Within r2SCAN, an In atom (bonded to 6 O; 3.50 Å from the defect) at an O vacancy (charge 0; the missing O was bonded to 4 In; nearest metals In at 1.8 Å, In at 2.1 Å, In at 2.2 Å, In at 2.8 Å and In at 3.5 Å) in amorphous oxide with a metal composition of In:Ga:Zn = 4:1:1 (remark: such values missed their lab check, which had only other elements; a learned potential made the glass; includes a lasting rearrangement of the glass; the sign means little, as η is near 1) is found to have a QCC C_Q for In-115 of 233 MHz and an asymmetry η$_{Q}$ of the quadrupole coupling tensor of 0.91.
Within LAK on r²SCAN geometries, an In atom (bonded to 5 O; to 6 O without the defect; 2.60 Å from the defect) at an O vacancy holding one H (charge +1; as H on metal; the missing O was bonded to 4 In; nearest metals In at 2.0 Å, In at 2.5 Å, In at 2.6 Å, In at 3.4 Å and In at 4.2 Å) in amorphous oxide with a metal composition of In:Ga:Zn = 10:1:1 (remark: such values missed their lab check, which had only other elements; a learned potential made the glass) is found to have a QCC C_Q for In-115 of 211 MHz.